Computed values

Crystal & Symmetry & Case & Functional & Remark & Result & measured \\
\hline
tetragonal Ba$_{2}$SrZn & P4mm, no. 99 & - & HSE06 & - & atomic volume 48.1 Å^3/atom & - \\
tetragonal AlSeTi & P4/nmm, no. 129 & - & optB88-vdW & - & atomic volume 17.7 Å^3/atom & - \\
Ga4PAsSb2 & Amm2 & - & PET-OMAD-S (machine-learned potential) & - & Debye temperature from elastic wave velocities 288.4 K & - \\
monoclinic AsNb$_{4}$P$_{3}$ & C2, no. 5 & - & r2SCAN & without LO-TO splitting & highest optical phonon frequency at Γ 391 1/cm & - \\
orthorhombic Al$_{3}$PtRhRu & Amm2, no. 38 & - & HSE06 & - & density of states within about 0.2 eV of the Fermi energy 0.151 states/eV per atom & - \\
trigonal GeMg$_{4}$O$_{8}$Si & P3m1, no. 156 & - & HSE06 & - & calculated energy band gap 5.91 eV & - \\
rhombohedral ClGeSr & R$\bar{3}$m, no. 166 & - & r2SCAN & - & mass density 3.790 g/cc; average nearest-neighbour interatomic distance 2.789 Å; lattice constant a 4.246 Å; c lattice constant 32.95 Å; average of the 4 shortest interatomic distances from the Cl site 3.110 Å & - \\
tetragonal Ag$_{10}$HfZr & I4/mmm, no. 139 & - & r2SCAN+rVV10 & - & density of states within about 0.4 eV of the Fermi energy 0.490 states/eV per atom; mixing energy relative to ZrAg$_{5}$ and HfAg$_{5}$ in the P4/mmm structure 1.185 meV atom⁻¹ & - \\
Ge2Sn3 & R3m & +4.5% biaxial strain in the (0001) plane & PET-OMAD-S (machine-learned potential) & - & strain energy E$_{s}$ 32.28 meV atom⁻¹; average in-plane stress (tensile positive) 3.606 GPa & - \\
CdSn2I6 & C2/m & -0.5% uniaxial strain along [100] & rVV10 & - & strain energy E$_{s}$ 0.061 meV atom⁻¹; applied uniaxial stress (σ > 0 for tension) -0.084 GPa & - \\
orthorhombic NO$_{4}$Rb$_{2}$Tl & Imm2, no. 44 & - & r2SCAN+D3(BJ)-ATM & - & lowest zone-centre optic mode frequency (negative when imaginary) 24.69 1/cm; average electronic part of the relative permittivity 3.450; mean long-wavelength refractive index 1.857 & - \\
BeTe & F-43m & - & HSE06 & - & calculated energy band gap 2.67 eV & band gap 2.8 eV \\
monoclinic BrCoF & P2$_{1}$/m, no. 11 & constrained to the CoFCl lattice & r2SCAN+rVV10 & - & maximum local spin moment 2.604 μ_B & - \\
cubic tantalum nitride & Pm$\bar{3}$m, no. 221 & constrained to the WN lattice & LDA & - & density of states within about 0.2 eV of the Fermi energy 0.674 states/eV per atom & - \\
tetragonal MoNi$_{2}$Ti$_{3}$ & P4/mmm, no. 123 & - & HSEsol & - & atomic volume 13.8 Å^3/atom & - \\
rhombohedral CaHgO$_{2}$ & R$\bar{3}$m, no. 166 & - & r2SCAN & - & mass density 6.483 g/cc; average nearest-neighbour interatomic distance 2.081 Å; lattice constant a 3.586 Å; c lattice constant 18.82 Å; average of the 6 shortest interatomic distances from the Ca site 2.369 Å & - \\
PtB & P4/nmm & - & HSE06 & - & calculated energy band gap 0.00 eV & - \\
trigonal Cd$_{4}$Hg$_{3}$MgS$_{8}$ & P3m1, no. 156 & - & PBEsol & - & average electron effective mass 0.07 m0 & - \\
monoclinic AlBiSe & P2$_{1}$/m, no. 11 & uniaxial strain ε = -2.4% along [010] & rVV10 & without LO-TO splitting & highest optical phonon frequency at Γ 370 1/cm & - \\
SnAgGe & F-43m & - & SOGGA & - & lowest zone-centre optic mode frequency (negative when imaginary) 102.7 1/cm & - \\
tetragonal BeCd$_{3}$Te$_{4}$ & I$\bar{4}$2m, no. 121 & - & r2SCAN & - & atomic volume 31.6 Å^3/atom & - \\
MgBiSbF12 & P1 & - & rVV10 & - & K$_{0}$ 24 GPa & - \\
trigonal As$_{2}$CaMg$_{2}$O$_{8}$ & P$\bar{3}$, no. 147 & - & optPBE-vdW & - & average electron effective mass 0.49 m0 & - \\
cubic Nb$_{3}$Rh & Pm$\bar{3}$n, no. 223 & uniaxial strain ε = +1% along [110] & PBEsol & - & density of states within about 0.2 eV of the Fermi energy 0.790 states/eV per atom; strain energy E$_{s}$ 1.071 meV atom⁻¹; applied uniaxial stress (σ > 0 for tension) 2.075 GPa & - \\
orthorhombic GeSiTa & Cmmm, no. 65 & - & HISS+SOC & - & density of states within about 0.2 eV of the Fermi energy 0.219 states/eV per atom & - \\
orthorhombic AlPt$_{2}$Sr$_{2}$ & Immm, no. 71 & constrained to the Sr$_{2}$Pt$_{2}$Sn lattice & OFR2 & - & calculated energy band gap 0.00 eV & - \\
ScSb2Se2S2Br & C2/m & - & HSE06+D3(BJ) & - & calculated energy band gap 1.80 eV & - \\
tetragonal CaInRh$_{2}$Si & I4mm, no. 107 & under an applied pressure of 5 GPa & PBEsol & - & calculated energy band gap 0.00 eV & - \\
orthorhombic BaIn$_{2}$Te$_{4}$ & Cccm, no. 66 & - & r2SCAN & - & enthalpy of formation -0.98 eV per atom & - \\
trigonal C$_{2}$Ge$_{2}$Mo$_{3}$Ti & P3m1, no. 156 & constrained to the Nb$_{3}$TiC$_{2}$Ge$_{2}$ lattice & r2SCAN & - & electron-phonon resistivity at 300 K 48.4 uOhm cm & - \\
KRbMgZn2Se4 & Cm & - & PBEsol & without LO-TO splitting & highest optical phonon frequency at Γ 274 1/cm & - \\
monoclinic RbTaSCl$_{4}$ & C2, #5 & biaxially strained by -2% in the (010) plane & r2SCAN & - & strain energy E$_{s}$ 1.766 meV atom⁻¹; average in-plane stress (tensile positive) -0.522 GPa & - \\